Computed values

Formula; Symmetry; Theory; Remark; Mixing energy relative to WO2 and TiO2 in the Pbcn structure [meV/atom]
TiWO4; Pnc2; OFR2; doubtful: it includes the strain energy of another functional's geometry; 111.1
TiW3O8; P2; OFR2; doubtful: it includes the strain energy of another functional's geometry; 77.06